GGA-PBEsol predicts that monoclinic GdNbO4 has a largest spin moment on one atom of 6.874 μB. GGA-PBEsol gives the barium nickel oxide Ba6Ni5O15 in R32 a largest spin moment on one atom of 1.510 μB. rev-vdW-DF2 gives the calcium vanadium oxide CaV2O5 in P21/m a largest spin moment on one atom of 0.900 μB. DFT-LDA gives the (001) surface of γ-MnO2 in C2/m (15.0 Å film) (remark: not the ground state) a largest spin moment on one atom of 2.959 μB. rVV10 gives a Ga_Zn center in copper zinc tin oxide Cu2ZnSnO4 in Pmm2 (1 out of 4) a largest spin moment on one atom of 0.528 μB. r²SCAN gives the rubidium vanadium fluoride Rb2VF5 in Immm a largest spin moment on one atom of 1.866 μB. r²SCAN predicts that Zr3US4Se4 in Pm has a largest spin moment on one atom of 1.886 μB and an energy of mixing from USSe and ZrSSe in the Pnma structure of 24.54 meV/atom. r2SCAN+rVV10 predicts that the (100) surface of Na3CoO2 in P42/mnm (13.9 Å film) has a largest spin moment on one atom of 1.755 μB. r²SCAN predicts that the (110) face of cesium sodium titanium chloride Cs2NaTiCl6 in Fm-3m (7.3 Å slab) has a largest spin moment on one atom of 0.855 μB. HSE03 predicts that CrGeO4 in I41md has a largest spin moment on one atom of 1.884 μB. r2SCAN+SOC predicts that Rb2NaMnH6 in P-3m1 has a largest spin moment on one atom of 2.082 μB and a largest orbital moment on one atom, in size of 0.013 μB. GGA-PBEsol predicts that the (110) surface of Zr2FeIn in P4/mmm (6.7 Å film) (remark: doubtful) has a largest spin moment on one atom of 0.445 μB.